| Crystal | Space group | Case | Method | Result |
|---|---|---|---|---|
| B3AlN2As2 | Pm | - | PET-MAD-S 1.6 (machine-learned potential) | cell volume per atom 11.0 Å^3/atom |
| tetragonal UIn | No. 123 | - | GGA-PBEsol | C12 33.62 GPa; C13 59.37 GPa; C33 190.7 GPa; C44 85.37 GPa; Poisson's ratio (Voigt–Reuss–Hill average) 0.226; longitudinal wave speed c_L in a polycrystal 3.493 km/s |
| trigonal NbSnS2Se2 | No. 164 | - | v2-sregTM | average DOS within approximately ±0.2 eV of the Fermi level 0.369 states/eV per atom |
| PbZnS2 | R-3m | at 1.5 GPa | PET-OMat-S (machine-learned potential) | cell volume per atom 20.9 Å^3/atom |